{"formula": "TiN", "sg": "I4/mmm, No. 139", "case": "C_N defect, -0.75% biaxial strain in the (001) plane, 1/16 doping", "xc": "DFT-PBEsol", "unit-cell edge length a [Å]": 2.951, "cell length c [Å]": 4.227, "average bond length at the dopant site (6 nearest neighbors) [Å]": 2.081, "relative change in volume per atom [%]": 0.215}
{"formula": "CoNi3Si8", "sg": "Cmmm, No. 65", "xc": "DFT-PBEsol", "unit-cell edge length a [Å]": 7.585, "b-axis length [Å]": 10.72, "cell length c [Å]": 3.798}
{"formula": "Li3Al2", "sg": "R-3m, No. 166", "case": "Cd_Al defect, biaxial ε_∥ = +1% in (0001) ({111} in cubic indices), 1/14 substitution", "xc": "DFT-PBEsol", "unit-cell edge length a [Å]": 4.486, "cell length c [Å]": 14.06, "average bond length at the dopant site (14 nearest neighbors) [Å]": 2.956, "relative change in volume per atom [%]": -0.210}
{"formula": "ordered Si2.5Ge0.5C2", "sg": "Cm, No. 8", "case": "N_C defect (site 3 of 4), site fraction 1/12", "xc": "DFT (r2SCAN)", "unit-cell edge length a [Å]": 10.78, "b-axis length [Å]": 3.159, "cell length c [Å]": 8.001, "average bond length at the dopant site (4 nearest neighbors) [Å]": 1.951, "relative change in volume per atom [%]": -0.512}
{"formula": "Na3SbO3", "sg": "I-43m, No. 217", "xc": "DFT-PBEsol", "unit-cell edge length a [Å]": 9.506}
{"formula": "Zn5S2SeTe2", "sg": "Imm2, No. 44", "xc": "DFT-PBE", "unit-cell edge length a [Å]": 4.116, "b-axis length [Å]": 4.117, "cell length c [Å]": 28.70, "density ρ [g/cm3]": 4.953, "mean nearest-neighbor separation [Å]": 2.490, "shortest nearest-neighbor distance [Å]": 2.405}
{"formula": "RhPtPb4", "sg": "I422, No. 97", "xc": "DFT-PBE", "unit-cell edge length a [Å]": 6.951, "cell length c [Å]": 5.889, "density ρ [g/cm3]": 13.15, "mean nearest-neighbor separation [Å]": 2.975, "average distance between Pt and its 10 nearest neighbours [Å]": 2.981}
{"formula": "Mg2CdZnO4", "sg": "P4mm, No. 99", "case": "Cl_O defect (next to 1 Cd, 1 Mg and 4 Zn), site fraction 1/16", "xc": "DFT-PBE", "unit-cell edge length a [Å]": 3.058, "cell length c [Å]": 10.34, "average bond length at the dopant site (6 nearest neighbors) [Å]": 2.635, "relative change in volume per atom [%]": 9.532}
{"formula": "α-MoB2", "sg": "P6/mmm, No. 191", "xc": "DFT-PBEsol", "unit-cell edge length a [Å]": 3.018, "cell length c [Å]": 3.281, "density ρ [g/cm3]": 7.544, "mean nearest-neighbor separation [Å]": 1.959, "average distance between Mo and its 12 nearest neighbours [Å]": 2.393, "measured": "a = 3, c = 3.1 Å (hexagonal), density 7780 kg/m³ (AlB2 type)"}
{"formula": "NaCl-type SrTe", "case": "Ba_Sr defect, site fraction 1/16", "xc": "DFT (r2SCAN)", "unit-cell edge length a [Å]": 6.731, "average bond length at the dopant site (6 nearest neighbors) [Å]": 3.433, "relative change in volume per atom [%]": 1.137}
{"formula": "Hg3Zn3S4Se2", "sg": "P3m1, No. 156", "case": "P_Se defect (next to 4 Hg), site fraction 1/6", "xc": "DFT-PBEsol", "unit-cell edge length a [Å]": 3.990, "cell length c [Å]": 20.01, "average bond length at the dopant site (4 nearest neighbors) [Å]": 2.424, "relative change in volume per atom [%]": -1.210}
{"formula": "SiO2", "sg": "Imma", "xc": "DFT-PBE", "unit-cell edge length a [Å]": 5.287, "b-axis length [Å]": 9.668, "cell length c [Å]": 8.936}
{"formula": "Hf4SSe6Te", "sg": "Pm, No. 6", "xc": "PBE+D3(BJ)", "unit-cell edge length a [Å]": 6.425, "b-axis length [Å]": 3.715, "cell length c [Å]": 12.32}
{"formula": "MgZn2O3", "case": "film, in (010) orientation,, t_film ≈ 15 Å, surface ∥ parent {110}_cubic", "xc": "DFT-PBE", "unit-cell edge length a [Å]": 3.274, "b-axis length [Å]": 4.593, "mean nearest-neighbor separation [Å]": 1.959, "thickness d from the bottommost to the topmost atom [Å]": 12.96}
{"formula": "Ta2SiGe", "sg": "Pmm2", "xc": "DFT (r2SCAN)", "unit-cell edge length a [Å]": 3.245, "b-axis length [Å]": 4.022, "cell length c [Å]": 5.001}
{"formula": "LaTi2TaO8", "sg": "I-4m2, No. 119", "case": "Ga_Ti defect (site 1 of 2), site fraction 1/6", "xc": "DFT-PBE", "unit-cell edge length a [Å]": 7.055, "cell length c [Å]": 6.441, "average bond length at the dopant site (4 nearest neighbors) [Å]": 1.883, "relative change in volume per atom [%]": -0.316}